Calculated properties

- an O vacancy with added N near the interface of amorphous Al2O3 on monolayer WSe2, 1.7 Å into the amorphous Al2O3 from interface 1: HSE06+D3(BJ) (remark: one site in one model; shallow levels aren't counted) charge state of lowest formation energy for E$_F$ from E$_v$ to E$_c$ of monolayer WSe$_2$ -1 e